Relaxed structures from a DFT study of the step OH* + MeSO3H → O3SMe* + H2O on hydroxylated monoclinic HfO2(-111), with 2.3 terminal OH and 2.3 bridging OH per nm²

They can include metastable forms, forms that only their symmetry keeps from distorting, and reference structures, such as a clean host or a free molecule. Many lattices were held, and may come from another functional. Learned potentials proposed many of the starting structures, and made any amorphous part.

A slab (1 C, 14 H, 36 Hf, 80 O and 1 S atoms), relaxed in r2SCAN+rVV10 with the first 45 atoms held:
132
Lattice="11.8704 0 0 -4.9449 11.0328 0 0 0 24" pbc="T T F"
H 5.751 0.775 4.754
H 0.148 4.439 4.75
H 6.411 8.122 4.751
O 6.536 0.742 5.306
O 0.933 4.409 5.303
O 7.196 8.091 5.304
H 7.313 2.317 5.539
H 1.708 5.995 5.537
H -3.897 9.674 5.537
O 7.827 3.063 5.944
O 2.221 6.74 5.943
O -3.384 10.418 5.944
O 10.59 0.437 6.467
O 4.985 4.115 6.467
O -0.62 7.793 6.467
O 4.18 0.523 6.641
O -1.425 4.201 6.641
O 4.84 7.878 6.641
Hf 9.5 2.307 7.013
Hf 3.895 5.984 7.013
Hf -1.71 9.662 7.013
O 1.743 1.992 7.059
O 8.008 5.67 7.058
O 2.403 9.348 7.057
Hf 6.26 0.164 7.235
Hf 3.756 2.563 7.218
Hf 0.655 3.841 7.234
Hf -1.849 6.241 7.217
Hf 6.92 7.519 7.234
Hf 4.416 9.918 7.217
O 8.253 0.694 7.278
O 2.648 4.372 7.278
O -2.957 8.05 7.277
Hf 0.508 0.409 7.537
Hf 6.774 4.087 7.537
Hf 1.168 7.764 7.537
O 5.817 2.116 7.938
O 0.213 5.793 7.937
O 6.478 9.47 7.937
O -0.556 2.245 8.128
O 5.71 5.923 8.128
O 0.104 9.6 8.128
O 8.502 3.201 8.478
O 2.897 6.879 8.478
O -2.708 10.556 8.478
O 3.705 2.771 9.183
O -1.904 6.454 9.184
O 4.362 10.13 9.19
O 6.622 0.148 9.544
O 1.007 3.835 9.524
O 7.271 7.519 9.546
O 0.206 0.297 9.693
O 6.472 3.975 9.691
O 0.863 7.655 9.688
Hf 5.501 1.978 10.043
Hf -0.114 5.657 10.04
Hf 6.133 9.347 10.064
O 4.227 0.415 10.342
Hf -0.27 2.284 10.287
O -1.389 4.094 10.333
Hf 5.996 5.964 10.297
O 4.878 7.764 10.349
Hf 0.393 9.637 10.294
O 4.023 5.362 10.432
O -1.591 9.041 10.428
O 9.632 1.678 10.45
Hf 8.511 3.492 10.499
Hf 2.903 7.172 10.504
Hf -2.691 10.864 10.489
Hf 2.755 3.801 10.723
Hf -2.849 7.469 10.73
Hf 8.378 0.101 10.767
O 1.772 1.811 11.079
O 8.031 5.479 11.09
O 2.42 9.149 11.109
O 7.242 1.944 11.264
O 1.624 5.627 11.25
O -3.966 9.313 11.278
O 4.543 2.998 11.589
O -1.067 6.676 11.598
O 5.184 10.299 11.635
O -0.255 2.62 12.3
O 5.996 6.252 12.334
O 0.366 9.895 12.328
O -2.37 10.909 12.636
O 8.804 3.551 12.656
O 3.194 7.187 12.66
O 2.432 3.673 12.82
O -3.194 7.345 12.838
O 3.081 11.008 12.866
Hf 1.473 1.716 13.222
Hf 7.74 5.36 13.239
Hf 2.124 9.034 13.254
Hf -3.613 9.34 13.443
O 0.235 0.134 13.511
O 5.587 1.395 13.502
Hf 7.588 1.936 13.537
O -0.015 5.093 13.512
Hf 1.98 5.613 13.547
Hf 4.489 3.217 13.552
Hf -1.124 6.9 13.562
O 6.303 8.744 13.608
O 6.502 3.765 13.707
Hf 5.14 10.586 13.669
Hf -1.262 3.486 13.775
Hf 4.996 7.155 13.811
O 0.888 7.46 13.754
Hf -0.601 10.835 13.796
O 9.657 1.61 14.117
O -1.62 8.931 14.141
O 4.049 5.25 14.154
O 3.254 1.67 14.318
O -2.353 5.351 14.324
O 3.899 8.965 14.292
O 0.415 2.703 14.832
O 6.654 6.272 14.832
O 1.069 10.067 14.848
H 0.936 3.452 15.232
H 1.592 10.818 15.242
O 7.326 1.331 15.469
O 1.706 4.997 15.473
H 6.976 6.754 15.605
O -3.859 9.497 15.622
O 5.775 10.509 15.813
H 8.134 1.258 15.985
H 2.512 4.958 15.996
S 6.745 9.574 16.41
O 6.201 8.267 16.695
H 0.704 0.291 17.678
C 7.23 10.338 17.916
H -3.885 9.709 18.384
H 6.345 10.418 18.545

A slab (1 C, 14 H, 36 Hf, 80 O and 1 S atoms), relaxed in rev-vdW-DF2 with the first 45 atoms held:
132
Lattice="11.8704 0 0 -4.9449 11.0328 0 0 0 24" pbc="T T F"
H 5.751 0.775 4.754
H 0.148 4.439 4.75
H 6.411 8.122 4.751
O 6.536 0.742 5.306
O 0.933 4.409 5.303
O 7.196 8.091 5.304
H 7.313 2.317 5.539
H 1.708 5.995 5.537
H -3.897 9.674 5.537
O 7.827 3.063 5.944
O 2.221 6.74 5.943
O -3.384 10.418 5.944
O 10.59 0.437 6.467
O 4.985 4.115 6.467
O -0.62 7.793 6.467
O 4.18 0.523 6.641
O -1.425 4.201 6.641
O 4.84 7.878 6.641
Hf 9.5 2.307 7.013
Hf 3.895 5.984 7.013
Hf -1.71 9.662 7.013
O 1.743 1.992 7.059
O 8.008 5.67 7.058
O 2.403 9.348 7.057
Hf 6.26 0.164 7.235
Hf 3.756 2.563 7.218
Hf 0.655 3.841 7.234
Hf -1.849 6.241 7.217
Hf 6.92 7.519 7.234
Hf 4.416 9.918 7.217
O 8.253 0.694 7.278
O 2.648 4.372 7.278
O -2.957 8.05 7.277
Hf 0.508 0.409 7.537
Hf 6.774 4.087 7.537
Hf 1.168 7.764 7.537
O 5.817 2.116 7.938
O 0.213 5.793 7.937
O 6.478 9.47 7.937
O -0.556 2.245 8.128
O 5.71 5.923 8.128
O 0.104 9.6 8.128
O 8.502 3.201 8.478
O 2.897 6.879 8.478
O -2.708 10.556 8.478
O 3.701 2.771 9.196
O -1.909 6.454 9.197
O 4.357 10.131 9.204
O 1.01 3.835 9.536
O 6.625 0.149 9.559
O 7.275 7.52 9.56
O 0.205 0.292 9.71
O 6.472 3.971 9.707
O 0.863 7.651 9.703
Hf 5.501 1.977 10.058
Hf -0.115 5.656 10.053
Hf 6.131 9.346 10.08
Hf -0.267 2.284 10.31
Hf 5.998 5.964 10.319
Hf 0.395 9.638 10.318
O 4.222 0.414 10.361
O -1.394 4.092 10.351
O 4.022 5.356 10.448
O 4.873 7.761 10.367
O -1.592 9.036 10.445
O 9.632 1.672 10.469
Hf 8.505 3.485 10.518
Hf 2.896 7.165 10.522
Hf -2.698 10.857 10.507
Hf 8.377 0.094 10.8
Hf 2.753 3.795 10.755
Hf -2.851 7.462 10.762
O 1.769 1.808 11.109
O 8.028 5.475 11.124
O 2.417 9.145 11.14
O 7.237 1.936 11.302
O 1.618 5.619 11.286
O -3.972 9.305 11.316
O 4.547 2.992 11.624
O -1.064 6.669 11.633
O 5.185 10.285 11.674
O -0.264 2.617 12.337
O 5.989 6.248 12.37
O 0.358 9.89 12.364
O 8.805 3.546 12.692
O 3.193 7.179 12.692
O -2.368 10.906 12.67
O 2.431 3.666 12.865
O -3.197 7.336 12.884
O 3.08 10.998 12.913
Hf 1.472 1.709 13.266
Hf 7.739 5.353 13.289
Hf 2.121 9.025 13.299
O 5.587 1.385 13.546
Hf -3.611 9.337 13.494
O 0.227 0.13 13.555
Hf 7.588 1.93 13.593
Hf 4.486 3.204 13.599
O -0.016 5.082 13.558
Hf 1.979 5.607 13.603
Hf -1.128 6.888 13.609
O 6.305 8.735 13.675
Hf 5.136 10.571 13.723
Hf -1.264 3.473 13.835
O 6.5 3.76 13.769
O 0.886 7.452 13.813
Hf 4.99 7.14 13.865
Hf -0.603 10.821 13.856
O 9.652 1.601 14.182
O 4.044 5.242 14.22
O -1.619 8.92 14.199
O 3.252 1.658 14.384
O -2.356 5.339 14.392
O 3.891 8.948 14.359
O 0.417 2.691 14.894
O 6.651 6.267 14.901
O 1.071 10.058 14.91
H 0.943 3.455 15.299
H 1.6 10.822 15.309
O 7.313 1.313 15.534
O 1.695 4.979 15.54
H 6.977 6.764 15.677
O -3.82 9.539 15.681
O 5.766 10.509 15.886
H 8.124 1.242 16.067
H 2.504 4.941 16.077
S 6.783 9.609 16.498
O 6.281 8.281 16.836
H 0.723 0.406 17.698
C -4.59 10.444 17.981
H -3.803 9.845 18.456
H 6.397 10.519 18.629

A slab (1 C, 14 H, 36 Hf, 80 O and 1 S atoms), relaxed in PBEsol with the first 45 atoms held:
132
Lattice="11.8704 0 0 -4.9449 11.0328 0 0 0 24" pbc="T T F"
H 5.751 0.775 4.754
H 0.148 4.439 4.75
H 6.411 8.122 4.751
O 6.536 0.742 5.306
O 0.933 4.409 5.303
O 7.196 8.091 5.304
H 7.313 2.317 5.539
H 1.708 5.995 5.537
H -3.897 9.674 5.537
O 7.827 3.063 5.944
O 2.221 6.74 5.943
O -3.384 10.418 5.944
O 10.59 0.437 6.467
O 4.985 4.115 6.467
O -0.62 7.793 6.467
O 4.18 0.523 6.641
O -1.425 4.201 6.641
O 4.84 7.878 6.641
Hf 9.5 2.307 7.013
Hf 3.895 5.984 7.013
Hf -1.71 9.662 7.013
O 1.743 1.992 7.059
O 8.008 5.67 7.058
O 2.403 9.348 7.057
Hf 6.26 0.164 7.235
Hf 3.756 2.563 7.218
Hf 0.655 3.841 7.234
Hf -1.849 6.241 7.217
Hf 6.92 7.519 7.234
Hf 4.416 9.918 7.217
O 8.253 0.694 7.278
O 2.648 4.372 7.278
O -2.957 8.05 7.277
Hf 0.508 0.409 7.537
Hf 6.774 4.087 7.537
Hf 1.168 7.764 7.537
O 5.817 2.116 7.938
O 0.213 5.793 7.937
O 6.478 9.47 7.937
O -0.556 2.245 8.128
O 5.71 5.923 8.128
O 0.104 9.6 8.128
O 8.502 3.201 8.478
O 2.897 6.879 8.478
O -2.708 10.556 8.478
O 3.707 2.774 9.182
O -1.903 6.459 9.184
O 4.364 10.134 9.19
O 6.624 0.152 9.546
O 1.007 3.839 9.524
O 7.272 7.521 9.548
O 0.209 0.297 9.692
O 6.477 3.976 9.69
O 0.866 7.656 9.686
Hf 5.501 1.974 10.038
Hf -0.117 5.654 10.035
Hf 6.133 9.343 10.06
O 4.223 0.416 10.334
Hf -0.265 2.288 10.287
O -1.393 4.094 10.326
Hf 6 5.967 10.297
O 4.875 7.763 10.343
Hf 0.397 9.642 10.294
O 4.025 5.366 10.439
O -1.588 9.044 10.437
O 9.635 1.681 10.459
Hf 8.508 3.492 10.503
Hf 2.898 7.173 10.505
Hf -2.696 10.864 10.492
Hf 2.757 3.805 10.726
Hf -2.848 7.474 10.738
Hf 8.383 0.104 10.773
O 1.766 1.814 11.081
O 8.027 5.48 11.099
O 2.415 9.151 11.112
O 7.242 1.942 11.271
O 1.622 5.626 11.254
O -3.967 9.312 11.282
O 4.545 2.995 11.585
O -1.068 6.672 11.596
O 5.187 10.293 11.637
O -0.259 2.632 12.3
O 5.997 6.262 12.333
O 0.368 9.912 12.325
O -2.373 10.915 12.64
O 8.802 3.552 12.662
O 3.19 7.189 12.659
O 2.436 3.677 12.815
O -3.192 7.349 12.844
O 3.09 11.011 12.865
Hf 1.47 1.723 13.227
Hf 7.739 5.362 13.25
Hf 2.119 9.039 13.259
Hf -3.603 9.349 13.449
O 0.232 0.139 13.519
O 5.591 1.406 13.512
Hf 7.593 1.939 13.534
Hf 4.488 3.216 13.547
O -0.015 5.102 13.525
Hf 1.98 5.617 13.538
Hf -1.127 6.899 13.559
O 6.312 8.748 13.629
O 6.503 3.767 13.723
Hf 5.143 10.579 13.673
Hf -1.256 3.485 13.786
Hf 4.994 7.154 13.808
O 0.888 7.461 13.761
Hf -0.593 10.837 13.802
O 9.654 1.612 14.136
O -1.613 8.934 14.138
O 4.042 5.255 14.161
O 3.259 1.677 14.313
O -2.352 5.353 14.325
O 3.901 8.964 14.287
O 0.427 2.725 14.825
O 6.64 6.274 14.839
O 1.08 10.086 14.84
H 0.965 3.517 15.205
H 1.619 10.879 15.213
O 7.32 1.254 15.452
O 1.705 4.926 15.453
H 6.932 6.81 15.609
O -3.817 9.535 15.625
O 5.769 10.484 15.832
H 2.54 4.855 15.947
H 8.148 1.161 15.953
S 6.781 9.575 16.424
O 6.287 8.237 16.722
H 0.687 0.332 17.695
C -4.622 10.355 17.933
H -3.835 9.745 18.399
H 6.356 10.398 18.573
